Computed values

amorphous indium gallium oxide with an atomic In:Ga ratio of 1:2, Ga atom (bonded to 5 O; 3.33 Å from the defect) (the higher in coupling of 2 such) at interstitial H (charge +1; as a hydroxyl; nearest metals Ga at 2.3 Å, Ga at 2.5 Å, Ga at 2.6 Å, In at 2.8 Å and In at 2.9 Å) / HSE06 on r2SCAN geometries (remark: such values missed their lab check; a learned potential made the glass) / ⁷¹Ga quadrupole coupling C_Q (eQV_zz/h): -9.7 MHz
amorphous multicomponent oxide with In, Ga and Zn cations in a mole ratio of 2:3:1, Ga atom (bonded to 4 O at 1.85 to 1.87 Å), quenched sample no. 4, free of defects / r2SCAN with semicore states (remark: such values missed their lab check; a learned potential made the glass; the sign means little, as η is near 1) / ⁷¹Ga quadrupole coupling C_Q (eQV_zz/h): 13.1 MHz
amorphous gallium zinc oxide with an atomic Ga:Zn ratio of 2:1, Ga atom (bonded to 4 O; 3.28 Å from the defect) at interstitial H (charge -1; as H on metal; nearest metals Ga at 1.5 Å, Ga at 3.3 Å, Zn at 3.3 Å, Ga at 3.3 Å and Ga at 3.4 Å) / HSE06 on r2SCAN geometries (remark: such values missed their lab check; a learned potential made the glass; usually not the lowest form at this charge; includes a lasting rearrangement of the glass) / ⁷¹Ga quadrupole coupling C_Q (eQV_zz/h): 10.3 MHz
amorphous In-Ga oxide (In:Ga = 1:5), Ga atom (bonded to 5 O; to 4 O without the defect; 3.74 Å from the defect) at an O vacancy holding one H (charge -1; as H on metal; the missing O was bonded to 1 In and 2 Ga; nearest metals Ga at 1.7 Å, In at 1.8 Å, Ga at 2.2 Å, Ga at 3.2 Å and Ga at 3.3 Å) / HSE06 on r2SCAN geometries (remark: such values missed their lab check; a learned potential made the glass; metals trap two of the electrons, and in HSE06 such forms are almost never as stable as charge +1) / ⁷¹Ga quadrupole coupling C_Q (eQV_zz/h): -12.7 MHz
amorphous multicomponent oxide with In, Ga and Zn cations in a mole ratio of 3:1:1, Ga atom (bonded to 4 O; 3.37 Å from the defect) at an O vacancy holding one H (charge +1; as H on metal; the missing O was bonded to 2 In and 1 Ga; nearest metals Ga at 1.8 Å, In at 2.1 Å, In at 2.6 Å, In at 3.2 Å and In at 3.7 Å) / HSE06 on r2SCAN geometries (remark: such values missed their lab check; a learned potential made the glass) / ⁷¹Ga quadrupole coupling C_Q (eQV_zz/h): -16.5 MHz
amorphous multicomponent oxide with In, Ga and Zn cations in a mole ratio of 1:4:1, Ga atom (bonded to 4 O at 1.82 to 1.93 Å), quenched sample no. 6, free of defects / r2SCAN with semicore states (remark: such values missed their lab check; a learned potential made the glass; the sign means little, as η is near 1) / ⁷¹Ga quadrupole coupling C_Q (eQV_zz/h): -21.2 MHz
amorphous Ga-Zn oxide (Ga:Zn = 1:1), Ga atom (bonded to 4 O; 3.58 Å from the defect) at an O vacancy (charge 0; the missing O was bonded to 2 Ga and 1 Zn; nearest metals Ga at 1.5 Å, Ga at 1.7 Å, Ga at 3.5 Å, Ga at 3.6 Å and Zn at 3.6 Å) / HSE06 on r2SCAN geometries (remark: such values missed their lab check; a learned potential made the glass; includes a lasting rearrangement of the glass) / ⁷¹Ga quadrupole coupling C_Q (eQV_zz/h): 9.9 MHz
amorphous Ga2O3, Ga atom (bonded to 4 O; 3.93 Å from the defect) at an O vacancy (charge 0; the missing O was bonded to 3 Ga; nearest metals Ga at 1.4 Å, Ga at 1.6 Å, Ga at 2.3 Å, Ga at 3.1 Å and Ga at 3.6 Å) / HSE06 on r2SCAN geometries (remark: such values missed their lab check; a learned potential made the glass; the sign means little, as η is near 1) / ⁷¹Ga quadrupole coupling C_Q (eQV_zz/h): -26.3 MHz
amorphous gallium zinc oxide with an atomic Ga:Zn ratio of 5:1, Ga atom (bonded to 5 O at 1.85 to 2.02 Å), quenched sample no. 4, free of defects / r2SCAN with semicore states (remark: such values missed their lab check; a learned potential made the glass; the sign means little, as η is near 1) / ⁷¹Ga quadrupole coupling C_Q (eQV_zz/h): 12.3 MHz
amorphous In-Ga-Zn oxide (In:Ga:Zn = 2:1:3), Ga atom (bonded to 5 O at 1.88 to 2.11 Å), defect-free, quenched sample 3 / r2SCAN with semicore states (remark: such values missed their lab check; a learned potential made the glass) / ⁷¹Ga quadrupole coupling C_Q (eQV_zz/h): -5.7 MHz
amorphous multicomponent oxide with In, Ga and Zn cations in a mole ratio of 2:1:1, Ga atom (bonded to 5 O; 3.46 Å from the defect) at an O vacancy (charge +2; the missing O was bonded to 2 In and 1 Ga; nearest metals In at 2.0 Å, In at 2.3 Å, Ga at 2.5 Å, In at 3.1 Å and In at 3.4 Å) / r2SCAN (remark: such values missed their lab check; a learned potential made the glass; includes a lasting rearrangement of the glass) / ⁷¹Ga quadrupole coupling C_Q (eQV_zz/h): -22.2 MHz / EFG asymmetry parameter η: 0.61
amorphous In-Ga-Zn oxide (In:Ga:Zn = 1:2:1), Ga atom (bonded to 4 O; 3.58 Å from the defect) at an O vacancy with one H 2.3 Å away (charge -1; as H on metal; the missing O was bonded to 1 In, 2 Ga and 1 Zn; the metals nearest to the vacant site are Ga at 1.6 Å, In at 1.7 Å, Ga at 2.5 Å, Zn at 2.6 Å and In at 3.7 Å) / HSE06 on r2SCAN geometries (remark: such values missed their lab check; a learned potential made the glass; metals trap two of the electrons, and in HSE06 such forms are almost never as stable as charge +1) / ⁷¹Ga quadrupole coupling C_Q (eQV_zz/h): 24.4 MHz